Calculated properties

We ran PBEsol on rescaled r²SCAN geometries on an interstitial chlorine atom in titanium diboride (TiB2) [P6/mmm] (ground-state configuration, Cl adjacent to 1 B and 3 Ti, for HCl reacting to give dissolved Cl and free H2) (remark: not checked against measurements) and found that its solution energy without ZPE correction is 12.40 eV and its solution energy with zero-point vibrational energy (ZPVE) evaluated at the r2SCAN level is 12.45 eV.
We ran ωB97M-V//ωB97X-D3(BJ) on the gas-phase formation of Ti(CH3CH2O)I3 and HI from TiI4 and CH3CH2OH by protonolysis (remark: this method missed its lab check on activation energies) and found that its ΔH‡ (298 K, singlet path, vs. separated reactants) is 14.7 kJ/mol.
When the product complex of the gas-phase ligand exchange SiH2(CH3)(N(CH3)2) + Al(CH3)3 → SiH(CH3)2(N(CH3)2) + AlH(CH3)2 (2S+1 = 1) is calculated with ωB97X-D3(BJ), the distance between the Si and H atoms whose bond is broken in the reaction is 3.09 Å, the Si-H Mayer bond order (bond broken by the reaction) is 0.02, the distance between the Al and C atoms whose bond is broken in the reaction is 3.54 Å, the Al-C Mayer bond order (bond broken by the reaction) is 0.00, the Si-C bond distance (bond that forms during the reaction) is 1.86 Å and the MBO of the Si–C bond that forms in the reaction is 1.16.
When defect complex of an oxygen vacancy and an added nitrogen atom near the a-HfO2/a-InGa3Zn2O8 heterointerface (z = 2.5 Å into amorphous InGa3Zn2O8, with z = 0 at interface 1) is calculated with HISS (remark: one site in one model; shallow levels aren't counted; includes a wider rearrangement of the stack; a more oxidized form may be more stable; its depth differs with its charge), the stable charge state at the VBM of amorphous InGa3Zn2O8 is 5 e.
We ran harmonic transition-state theory on r²SCAN+rVV10//rev-vdW-DF2 on the loss of one O atom from adsorbed MoOCl4 to the Mo(321) surface, leaving MoCl4* and O*, at a silicon precoverage of 5.4 atoms per nm² (1.11 nm² of surface per periodic cell) (remark: the same calculation in rev-vdW-DF2 missed its lab check on clean surfaces' barriers; it may split as it lands; the barrier may be too high, as the path starts above the reactants' lowest state; may be too fast, as any rise to the separated fragments isn't counted; further bonds break past the saddle) and found that its log10 of the rate constant of the forward reaction in s⁻¹ at 200 °C is 7.5, its log10 of the rate constant of the forward reaction in s⁻¹ at 300 °C is 8.5 and its log10 of the rate constant of the forward reaction in s⁻¹ at 400 °C is 9.2.
When the band of the wag of NH2 bonded to Mo (one mode per cell) at the reacting site after the step N-MoCl4* + NH3 → N-MoCl3(NH2)* + HCl (earlier: MoCl5 binds at N-H and loses Cl as HCl; one surface proton had also moved) on β-Si3N4(0001) functionalized with NH2 at 6.0/nm² and NH at 6.0/nm² (cell covering 1.5 square nanometres) is calculated with rev-vdW-DF2 (remark: such values missed their lab check in r2SCAN+rVV10; the product may have lower forms; less sure, as it couples to atoms that were held), the harmonic frequency ω is 495 cm-1.
We ran r²SCAN ΔSCF on r²SCAN+rVV10 geometries on a C atom (in C6H16NSi; bonded to H, 2 C and N; one of 2 alike) of reacted SiH3(NiPr2) (split into C6H16NSi (on Si) and H (on Si)) on bare Si(100), with buckled dimers (p(2×2)) (coverage 0.85 per nm²) (remark: not checked against measurements; other products may be lower) and found that its core-level C 1s binding-energy shift (relative to C bonded to H, N and 2 C in gaseous SiH3(NiPr2)) is -0.01 eV.
We ran PBEsol on r²SCAN geometries on beryllium replacing titanium in pentatitanium trisilicide (Ti5Si3) [P63/mcm] (most favorable crystallographically distinct site) (remark: not checked against measurements) and found that its defect formation energy of dissolved Be, chemical potentials fixed by bulk Be and bulk Ti is 1.75 eV.
When an added Cl atom (bonded to 1 Zn at 2.36 Å and 1 Al at 2.49 Å with an angle of 141°; 0.5 Å into the amorphous InGaZnO4 from the interface) at an O vacancy with added 2 Cl (charge +2; 1.2 Å into the amorphous InGaZnO4 from the interface) in a stack of amorphous InGaZnO4 with an amorphous Al2O3 overlayer is calculated with HSE06 ΔSCF (remark: atoms' shifts narrowly missed their lab check; one small model of the interface; includes a wider rearrangement of the stack), the Cl 2p3/2 core-level binding energy referenced to the a-InGaZnO4 VBM (calibrated against one experimental line) is 196.46 eV.
We ran PBEsol ΔSCF on r²SCAN+rVV10 geometries on a C atom (in C2H5; bonded to 2 H and C, and to 3 Ta of the surface) of reacted GaEt3 (split into C2H5Ga (on Ta), C2H5 (on Ta), C2H4 (on Ta) and H (on Ta)) on bare (110)-oriented tantalum surface (coverage = 0.81/nm2) (remark: not checked against measurements; other products may be lower) and found that its core-level C 1s binding-energy shift (relative to C bonded to 2 H, C and Ga in gaseous GaEt3, after adding the adsorbate-free surface's work function) is 0.10 eV.
We ran r²SCAN on a Zn atom (neighbours O at 1.92, 2.01 and 2.02 Å; H at 1.60 Å; nearest metal Zn at 2.80 Å; 1.6 Å from the defect) at interstitial H (charge -1; as H on metal; nearest metals Zn at 1.6 Å, Zn at 1.7 Å, Ga at 2.7 Å, Zn at 3.0 Å and Ga at 3.5 Å) in amorphous gallium-zinc oxide (1:2 Ga:Zn) (remark: not checked against measurements; a learned potential made the glass; usually not the lowest form at this charge; includes a lasting rearrangement of the glass; without the cell's charged background, about 0.2 eV higher per unit of positive charge; with the core hole its sign may differ) and found that its Zn 1s BE shift (initial state only) vs. mean Zn BE of the defect-free film is 0.59 eV and its initial-state chemical shift of the Zn 1s XPS binding energy from the same atom's defect-free value is 0.16 eV.
When a Ga atom (bonded to 4 O; 3.60 Å from the defect) at interstitial H (charge +1; as a hydroxyl; nearest metals Ga at 2.4 Å, Ga at 2.6 Å, In at 2.7 Å, Ga at 2.8 Å and Ga at 3.0 Å) in In-Ga-Zn oxide (amorphous, 2:3:1 metal atomic ratio) is calculated with r²SCAN (remark: such values missed their lab check; a learned potential made the glass), the nuclear quadrupole coupling constant C_Q of ⁷¹Ga is 11.7 MHz and the electric field gradient asymmetry parameter is 0.80.
We ran ωB97M-V/SMD//B3LYP-D4 on the third intermediate in the aqueous cleavage of the Ti-N bond of TiF3-NHTi(OH)3 (a cluster model of the oxidised surface of a nitride of Ti) by H2O2 (keeping its O-O bond) (3 further explicit waters, etchant at 1 mol/L, a path on which the metal first binds the new group; at this point: with the bond whole and a new group other than water on the metal) and found that its Wiberg bond index of the Ti–N bond to the leaving group is 0.42, its IAO net charge q(Ti) of the central atom is 1.58 e and its IAO atomic charge on the departing N atom is -0.92 e.
When the reaction Ge* + NbF5(g) → [1 Nb in Ge's place, with 1 F adsorbed]* + GeF4(g) at a top Ge atom (originally bonded to 5 O) on bare rutile-phase GeO2(110) slab (simulation cell with a 1.43 nm² cross-section parallel to the surface) is calculated with r²SCAN+rVV10 (remark: not checked against measurements; sensitive to the slab's thickness), the ΔE_rxn of the conversion is -0.27 eV.
We ran r²SCAN+rVV10 with HSE06 band edges on an interstitial nickel atom in ordered AlSb0.75As0.25 [P-43m] (ordered phase of the alloy) (remark: a lower state may be missing; a charge may not be stable) and found that its 0–0 transition energy for electron capture starting from charge state +1 is 1.14 eV, its reorganization energy for electron capture by the q = +1 defect is 0.67 eV and its spectral width of the emission at T = 300 K (e⁻ capture, initial q = +1) is 0.44 eV.
When wurtzite GaN with Mg on 8.33% of the cation sites and Si on 8.33% of the cation sites ((0001) film at +2% biaxial strain, one quasi-random Ga40Mg4Si4N48 cell) is calculated with r²SCAN+rVV10 (remark: not checked against measurements), the unit-cell parameter a is 3.233 Å and the c-axis lattice parameter is 5.106 Å.
We ran HSE06 ΔSCF on r²SCAN geometries on a Zn atom (neighbours O at 1.87, 1.87 and 1.90 Å; nearest metal Zn at 2.74 Å; 3.6 Å from the defect) at interstitial H (charge +1; as a hydroxyl; nearest metals Zn at 2.4 Å, Zn at 2.5 Å, In at 2.6 Å, In at 2.9 Å and Zn at 2.9 Å) in amorphous indium-zinc oxide (1:3 In:Zn) (remark: not checked against measurements; a learned potential made the glass; includes a lasting rearrangement of the glass; without the cell's charged background, about 0.2 eV higher per unit of positive charge) and found that its Zn 2p core-level binding energy shift relative to the Zn average in the defect-free film is 0.53 eV.
When an O atom (bonded to 2 In, 1 Ga and 1 Zn; 3.66 Å from the defect) at interstitial H (charge +1; as a hydroxyl; nearest metals Zn at 2.3 Å, Ga at 2.4 Å, In at 2.6 Å, Ga at 3.0 Å and In at 3.0 Å) in In-Ga-Zn oxide (amorphous, 3:2:1 metal atomic ratio) is calculated with r²SCAN (remark: not checked against measurements; a learned potential made the glass; without the cell's charged background, about 0.2 eV higher per unit of positive charge; with the core hole its sign may differ), the O 1s BE shift (initial state only) vs. mean O BE of the defect-free film is 0.65 eV and the initial-state chemical shift of the O 1s XPS binding energy from the same atom's defect-free value is 0.02 eV.
We ran GGA-PBEsol on Mn_2 on bare wz-ZnO(10-10) (most stable structure located, not reacted with the substrate) (remark: the same calculation in r2SCAN+rVV10 missed its lab check) and found that its average energy per atom needed to remove all atoms of the cluster from the surface to vacuum as free atoms is 2.87 eV.
We ran HSE06 on interstitial Pt in 4H-SiC [P63mc] (4H polytype, charge -1, spin 1/2, about C1 symmetry, nucleus: Pt with 3 C at 2.01 to 2.30 Å and 5 Si at 2.13 to 2.60 Å, part of the defect, 2.13 Å from the atom with the most spin) and found that its atomic spin population (Voronoi partitioning) is 0.001 electrons, its integrated p spin density inside the atomic PAW sphere is 0.002 electrons and its N_d↑ − N_d↓ in the atom's PAW sphere is -0.002 electrons.
We ran HSE06 on r²SCAN geometries on an O atom (neighbours Ga at 1.84 Å (which has 4 O), In at 2.08 Å (5 O), In at 2.14 Å (5 O); 3.66 Å from the defect) at an O vacancy (charge +2; the missing O was bonded to 1 In and 2 Ga; nearest metals Ga at 1.7 Å, Ga at 1.8 Å, In at 2.1 Å, Ga at 2.9 Å and Ga at 3.2 Å) in amorphous indium-gallium oxide (1:1 In:Ga) (remark: such values missed their lab check; a learned potential made the glass; includes a lasting rearrangement of the glass) and found that its ¹⁷O QCC (C_Q) is 6.07 MHz and its electric field gradient asymmetry parameter is 0.34.
When an extra Ta atom in organosilicate glass (SiCOH) with two methyl groups to three Si (charge 0, mean over cells) is calculated with r²SCAN (remark: the glass is a bond-switching model; a saddle is unconfirmed; an electronic state is unsure; charge or spin leaves the guest in some cells), the Bader charge of Ta at the transition state of migration is 1.21 e, the N↑ − N↓ at the saddle point of migration is 3 Bohr magnetons, the Ta nearest-neighbor distance at the top of the migration barrier is 1.77 Å and the deformation energy of the glass at the diffusion transition state is 8.68 eV.
We ran transition-state theory with Eckart tunneling on ωB97M-V//ωB97X-D3(BJ) on the gas-phase formation of WBr2F3 and HBr from WBr3F2 and HF by protonolysis (remark: this method missed its lab check on rates; overstated, as the saddle lies below the reactants; strong spin-orbit coupling is left out) and found that its log₁₀ reaction probability per collision (100 °C, high-pressure limit) is -1.8, its log₁₀ reaction probability per collision (200 °C, high-pressure limit) is -2.3, its log₁₀ reaction probability per collision (300 °C, high-pressure limit) is -2.6 and its log₁₀ reaction probability per collision (400 °C, high-pressure limit) is -2.8.
When a Ga atom (bonded to 5 O; to 4 O without the defect; 3.77 Å from the defect) at interstitial H (charge -1; as H on metal; nearest metals Ga at 1.6 Å, Ga at 1.8 Å, Zn at 2.8 Å, Ga at 3.1 Å and In at 3.2 Å) in amorphous In-Ga-Zn oxide (In:Ga:Zn = 1:4:1) is calculated with r²SCAN (remark: such values missed their lab check; a learned potential made the glass; usually not the lowest form at this charge), the nuclear quadrupole coupling constant C_Q of ⁷¹Ga is -11.4 MHz and the electric field gradient asymmetry parameter is 0.67.